First-principles data

diamond cubic elemental silicon, Fe-Ga pair (Fe_i–Ga_Si), charge +1, spin 2, about Cs symmetry, nucleus: Ga with 4 Si at 2.34 to 2.49 Å and 1 Fe at 2.43 Å, part of the defect, 2.43 Å from the atom with the most spin by HSE06 -> integrated spin magnetization in the atom's Voronoi volume 0.076 electrons, s contribution to the site's PAW-sphere spin magnetisation -0.003 electrons, integrated p spin density inside the atomic PAW sphere 0.058 electrons, Nd↑ − Nd↓ in the atom's PAW sphere 0.008 electrons